Calculated properties

At the r²SCAN level, Ru-for-Al substitution at the (112)[1$\bar{1}$0] symmetric tilt grain boundary in the θ phase CuAl$_2$ (solute swapped for an Al atom 0.3 Å from the plane of the boundary, one per 0.83 nm² of boundary area) (remark: not checked against measurements; it has split into two defects; the solute relaxes over 1 Å off that site) shows a segregation energy from a substitutional site in bulk CuAl2 (negative if bound) of -1.46 eV.